Computed values

an N vacancy in a stack of monoclinic HfO2(010) between TiN(001) electrodes with 7.5 more O per nm², 4.4 Å inside the electrode from interface 1, at a site bonded to 6 Ti, 9.4×10¹³ per cm² / DFT (r2SCAN) (remark: one site in one model) / d_min(Ti–Ti) across the vacancy: 3.01 angstrom
C vacancy in a stack of monoclinic HfO2(001) between Ti3AlC(001) electrodes, 2.0 angstrom beneath interface no. 1 within the electrode, bonding partners 6 Ti, 7.5×10¹³ per square centimetre / DFT (r2SCAN) (remark: one site in one model) / d_min(Ti–Ti) across the vacancy: 2.65 angstrom